Simulation summary

HF-induced splitting of TaO(OH)₂-OTaO(OH)₂ (Ta₂O₅ model cluster) at its Ta–O bond under aqueous conditions, 1 explicit waters added, 1 mol/L etchant, incoming group attaches to the metal first by ωB97M-V/SMD//B3LYP-D4 (remark: this method missed its lab check; includes the metal's uptake of water; the metal may hold too few waters; forms with a further bridge, which can be much lower, were left out) → ΔE_elec of the reactant complex vs. separated reactants -56.2 kJ/mol, electronic energy ΔE of transition state 1 (hydrogen transfer and Ta–F bond formation) referenced to the free reactants -47.3 kJ/mol, electronic energy of the intermediate (bond intact, new non-water ligand on the metal) relative to separated reactants -130.5 kJ/mol, electronic energy of TS2 (Ta-O bond cleavage) relative to the separated reactants -66.0 kJ/mol, electronic energy of the post-reaction complex with respect to the separated reactants -76.7 kJ/mol
amorphous Ga-Zn oxide (Ga:Zn = 1:1), H atom (neighbours Ga at 1.61 Å (which has 3 O), Zn at 1.82 Å (3 O); nearest O at 2.80 and 2.80 Å) at an O vacancy holding two H (charge 0; as two H on metals; the missing O was bonded to 1 Ga and 2 Zn; nearest metals Ga at 1.8 Å, Zn at 2.0 Å, Zn at 2.1 Å, Zn at 2.8 Å and Zn at 3.7 Å) by r2SCAN (remark: such values missed their lab check, which had only other elements; a learned potential made the glass) → quadrupolar coupling C_Q(²H) 0.080 MHz, quadrupole asymmetry parameter η 0.20